r2SCAN meta-GGA run on BaLaMgRuO6 (R3, rhombohedral), (01-12) face (remark: may be polar) finished: surface energy γ = 1.28 J m-2
r2SCAN meta-GGA run on ScHf3 (Cmcm), (010) surface finished: surface energy γ = 1.79 J m-2
r2SCAN meta-GGA run on Ta2V2C3 (C2/m, monoclinic), (001) face finished: surface energy γ = 2.41 J m-2
r2SCAN meta-GGA run on Sc2GeSe (R-3m, rhombohedral), (10-17) face finished: surface energy γ = 0.92 J m-2